Compound & Symmetry & System & Functional & Remark & Temperature of full disorder by a learned potential's cluster expansion, scaled to DFT [K] \\
\hline
kesterite Ag2ZnGeS4 & I-4 & pair: Ag Zn & PET-MAD scaled to r²SCAN, in a cluster expansion on structures that the potential relaxed and DFT didn't & or higher & 4000 \\